First-principles data

With rev-vdW-DF2, we obtain for the reaction Ru(MeCp)2* → Ru(cyclo[C(CH2)CHCHCHCH])(MeCp)* + H* on Ru(0001) precovered with 7.5 O per nm² (1.59 nm² cell) (remark: this method missed its lab check on clean surfaces' barriers; the barrier may be too high, as the path starts above the reactants' lowest state; any barrier to entering the layer is left out) an ETS − E(gas-phase reactant) of -0.53 eV.